Computed values

[HSE06] monoclinic Sr5Ca3N4Se in Cm, #8: mean distance from Ca to its 3 nearest neighbours = 2.461 Å, mean distance from Sr to its 3 nearest neighbours = 2.645 Å